Calculated properties

We ran r2SCAN+rVV10 on Al8 Cr7 Se20 (space group C2/m, no. 12) and found that its formation energy is -0.86 eV per atom.
When Ca1 F1 S2 Sb1 (space group P4/nmm, no. 129) is calculated with vdW-DF3-opt2, the volume is 20.3 Å³ per atom.
When the point defect S_Cl in Cl6 Hf1 Te8 (space group P-1, no. 2) is calculated with the study of a defect (r2SCAN+rVV10, along one configuration coordinate), the defect's Huang-Rhys factor is 24.5 and the room-temperature width of the acceptor's emission band is 0.32 eV.
We ran r2SCAN meta-GGA on a (100)-oriented surface of Ga1 Ni1 Sn1 (space group Cmce, no. 64) (no spin) and found that its surface energy is 0.85 J/m².
We ran r2SCAN meta-GGA on Ba3 Ge13 Sr4 (space group P3, no. 143) and found that its magnetic moment is 0.00 μB per atom.
When Ta4N5 (space group I4/m) (compare: mixture) is calculated with LDA against the same mixture relaxed again, the energy in LDA above the mixture of its competing phases is -18 meV per atom.
When ScAlO3 (perovskite, Pnma) is measured, the shear modulus is 140 GPa (isotropic aggregate value). When scandium aluminate (space group P63cm, no. 185) is calculated with r2SCAN meta-GGA, the shear modulus is 112 GPa and the Young's modulus is 284 GPa.
We ran r2SCAN+rVV10 on Li2InGaTe2Se2 (space group C2) and found that its density is 4.61 g/cm³, its energy above competing phases is 24 meV/atom and its cohesive energy is 3.29 eV/atom.